Calculated properties

* rutile TiO2, Pt replacing Ti, net magnetization 1 μB (q = +1), 0 μB (q = 0): DD-r2SCAN (remark: depends on the cell's size; the host also self-traps holes; such barriers missed their lab check, and real ones can be far lower) Marcus capture barrier (hole capture at charge 0) 0.00 eV
* diamond cubic Si, vanadium interstitial complexed with Au on a lattice site, net magnetization 2 μB (q = 0), 3 μB (q = -1): DD-r2SCAN (remark: other motions may carry the capture; such barriers missed their lab check, and real ones can be far lower) Marcus capture barrier (hole capture at charge -1) 1.26 eV